{"formula": "monoclinic ordered Hf0.5Zr0.5O2", "sg": "P21", "case": "H_O, lattice site 2a (0.43 0.14 0.37), growth environment most favourable for its incorporation", "xc": "r2SCAN with HSE06 band edges", "remark": "further charges may be stable", "defect formation energy at the valence band maximum (q = +1) [eV]": -3.49, "defect formation energy at the valence band maximum (q = 0) [eV]": 1.34, "defect formation energy at the valence band maximum (q = -1) [eV]": 6.17}
{"formula": "LaTi0.125Ga0.875O3", "sg": "Pnma", "case": "random mixed crystal", "xc": "r2SCAN+U", "average Ti–O nearest-neighbor distance [Å]": 2.03, "average Ga–O nearest-neighbor distance [Å]": 1.98}
{"formula": "triclinic C16H15NO3S2", "sg": "P-1", "case": "F_O, Wyckoff position 2i (0.31, 0.59, 0.28)", "xc": "r2SCAN+rVV10 with HSE06 band edges", "donor level (1+/0) above Ev [eV]": 0.46, "donor ionization energy (1+/0) [eV]": 2.89, "acceptor ionization energy (0/1−) [eV]": 0.87, "acceptor level (0/1−) below Ec [eV]": 2.48}
{"formula": "cubic scandium oxide", "case": "nearest-neighbor V_O–Si_Sc pair", "xc": "hybrid DFT (HSE06)", "remark": "shallow levels aren't counted", "max. stable charge state [e]": 3, "lowest stable charge state q_min [e]": -3}
{"formula": "tetragonal Ti3Cu4", "sg": "I4/mmm", "case": "neutral V_Cu, Wyckoff position 4e at (0, 0, 0.43), Cu-rich limit", "xc": "DFT (r2SCAN)", "defect formation energy [eV]": 1.39}
{"formula": "(011)-oriented orthorhombic VRh2Zn surface", "sg": "Pmmm", "case": "outermost layer VZn, subsurface 2 Rh", "xc": "DFT (r2SCAN)", "isotropic part of the surface stress tensor (positive for tension) [N/m]": 2.5}
{"formula": "(10-10)-oriented hexagonal Na2OsO4 surface", "sg": "P-62m", "case": "outermost layer O, subsurface O and NaOs", "xc": "DFT (r2SCAN)", "calculated Eg(surface) [eV]": 0.00}
{"formula": "Co2FeAl", "sg": "Fm-3m", "case": "dilute W solute", "xc": "DFT (r2SCAN)", "remark": "it replaces Fe", "ΔH_sol at saturation [eV]": 0.26, "ΔV on adding the solute [Å³ per solute atom]": 6.7, "magnetic moment of the solute atom [μ_B]": -0.1}